* BaIrCu (C2/m): DFT-PBEsol density of states within about 0.2 eV of the Fermi level 0.442 states/eV per atom, shear modulus (Hill average) 25.69 GPa, Young's modulus (Hill average) 68.10 GPa, Poisson's ratio (Hill average) 0.325, longitudinal speed of sound in a polycrystal 3.281 km/s, transverse speed of sound in a polycrystal 1.670 km/s
* Cs2HgClBr3 (Immm), (100) surface, 8.2 Å film: DFT (LDA) ionization energy 5.3 eV
* Mg5Zn (R32): DFT (LDA) (remark: doubtful) density of states within about 0.4 eV of the Fermi level 0.339 states/eV per atom
* Rh₂AgZn₃ (Cmmm), (010) slab, 6.3 Å film: DFT-PBEsol surface energy 1.8 J/m²
* Sc₄BiAs₂ (P2₁/m), Sb-on-Bi substitution (Sb_Bi), 1 in 4: vdW-DF2 (remark: doubtful: it includes the strain energy of another functional's geometry) substitution energy -0.5 eV
* Ti₃NbC₂N₂ (R3m): r²SCAN+D3(BJ)-ATM+SOC density of states within about 0.4 eV of the Fermi level 0.362 states/eV per atom
* Ba₂IrO₄ (I4/mmm), (100) slab, 8.0 Å film: HSE03 (remark: doubtful: it includes the strain energy of another functional's geometry) surface energy 0.9 J/m²
* Zr2In (P63/mmc), neutral In vacancy, 36-atom cell, Zr-rich: PET-MAD-S 1.6 (machine-learned potential) formation energy 2.0 eV
* In2SbBi (I-42d): PET-OMAD-S (machine-learned potential) formation energy 0.0 eV per atom
* CsCo2P2 (I4/mmm): OFR2 density of states within about 0.2 eV of the Fermi level 0.511 states/eV per atom
* VPd3 (Pm-3m), Lu substituting for Pd, 1 in 24: PBEsol+DMFT largest lasting moment of a d shell in the paramagnet 2.004 μB, largest instantaneous moment of a d shell 2.586 μB
* LaY3Si4 (Amm2): DFT-r2SCAN mean distance from Y to its 6 nearest neighbours 3.023 Å
* Co₈Ga₇Ni (I4/mmm), close pair: DFT-PBEsol (remark: doubtful: the cells may be in different spin or electronic states, so their differences needn't come from the stated change) interaction energy of the pair (negative for attraction) 0.361 eV
* BiSbAs₂ (Pm), neutral vacant As site (Va_As) (next to 2 Bi and 4 Sb), 32-atom cell: OFR2 density of states within about 0.4 eV of the Fermi level 0.224 states/eV per atom
* Cd₃SeTe₂ (Cc), (010) slab, 20.2 Å film: HISS ionization energy 6.1 eV
* KNO₂ (P2₁/c), (001) slab, 16.8 Å film: DFT-PBEsol surface energy 0.1 J/m²